Computed values

DFT (PBE) predicts that Si2CGe (R3m) has a DOS within ~0.4 eV of EF of 0.110 states/eV per atom.
DFT (PBEsol) gives B replacing Si in TaSiC2 (P3m1) (25% B) a DOS within ~0.4 eV of EF of 0.371 states/eV per atom.